When PCl2(NCO) → PCl2 + NCO (gas phase) is calculated with CCSD(T)//ωB97X-D3(BJ) (remark: not checked against measurements), the dissociation energy at 0 K is 3.57 eV.

When polar o-ZrO2 with 3.12% of the cations replaced by Si (zero stress, one Zr31SiO64 SQS supercell, coherent switching path through the t-phase) is calculated with r2SCAN meta-GGA (remark: the same calculation in r2SCAN+rVV10 missed its lab check; real films switch at far lower fields), the ideal coercive field from the steepest point of the switching energy profile, forward is 5.8 MV/cm and the intrinsic coercive field from the maximum slope of the switching path, backward is 5.8 MV/cm.

When the gas-phase reaction Sr(OEt)2 → Sr(OH)(OEt) + C2H4 is calculated with r2SCAN-D4//PBE0-D3(BJ) (remark: not checked against measurements), the single-step barrier height in enthalpy at 298 K is 245.0 kJ/mol.

We ran r2SCAN+rVV10 on Pca2₁ ZrO2 with 12.5% Sb on cation sites, compensated by vacancies on 3.12% of O sites (zero stress, single Zr28Sb4O62 SQS, homogeneous polarization switching via Pbcm, O ions crossing the cation planes) and found that its transition-state volume per cation is 33.76 Å³ and its computed VBM–CBM gap (at the transition state) is 2.28 eV.

We ran ωB97M-V/SMD//B3LYP-D4 on the aqueous cleavage of the Si-Si bond of Si(OH)-Si under the dimer of a nine-atom cage cut from Si(100) and capped with H (a cluster model of silicon) by HF (1 M etchant, 3 more waters treated explicitly, associative channel) (remark: this method missed its lab check) and found that its Gibbs free energy of the reactant complex relative to the separated reactants at 25 °C is 18.8 kJ/mol, its Gibbs free energy of the first intermediate (adduct) relative to the separated reactants at 25 °C is 54.2 kJ/mol, its free energy of the second transition state (Si–Si bond breaking) with respect to the isolated reactants at 25 °C is 72.8 kJ/mol, its ΔG of the second intermediate vs. separated reactants (bond broken, new group bound to the center, 25 °C) is 65.3 kJ/mol, its Gibbs free energy of TS3 (2 H transfers) relative to the separated reactants at 25 °C is 67.9 kJ/mol and its Gibbs energy ΔG of the post-reactive complex relative to the reactants at infinite separation (25 °C) is -83.6 kJ/mol.

When polar orthorhombic (Pca21) Hf0.5Zr0.5O2 with Ge on 6.25% of the cation sites ((111) film at -2% biaxial strain, one quasi-random Hf15Zr15Ge2O64 cell) is calculated with r2SCAN+rVV10, the effective coordination number of O is 3.2 and the mean bond length of oxygen atoms is 2.097 Å.

When the gas-phase reaction Bi(nPr)3 → Bi(nPr)2 + nPr is calculated with ωB97M-V//PBE0-D3(BJ) (remark: not checked against measurements), the bond dissociation enthalpy at 298 K is 201.0 kJ/mol, the ΔG (298 K, 1 bar) is 140 kJ/mol, the ΔG (500 K, 1 bar) is 97 kJ/mol and the ΔG (700 K, 1 bar) is 54 kJ/mol.

We ran RPBE + transition-state theory with r2SCAN vibrations on a Si interstitial (Si_i) in nickel disilicide (Fm-3m) (remark: the same calculation in r2SCAN missed its lab check on diffusion in compounds; its lowest form is Si on Ni's site plus Ni interstitial) and found that its lg D of the migrating defect, D in cm² s⁻¹, 300 °C is -10.7.